According to r²SCAN, Sn replacing P in SD-Li2PNO2 (1 in 6) has a substitution energy E_sub of 6.51 eV.
At the r²SCAN level, P replacing Se in trigonal Mg3S2Se (P-3m1, trigonal) (1 in 4) (remark: doubtful: it includes the strain energy of another functional's geometry) shows a substitution energy E_sub of 2.59 eV.
At the SevenNet-0 (machine-learned potential) level, F replacing O (site 3 of 4) in monoclinic cesium hydrogen sulfate (1 in 16) shows a substitution energy E_sub of 0.42 eV.
At the r2SCAN+D3(BJ) level, Zn substituting for Al in Ba2AlTaO6 (P4/mmm) (1 in 4) (remark: doubtful: it includes the strain energy of another functional's geometry) shows a substitution energy E_sub of 5.00 eV.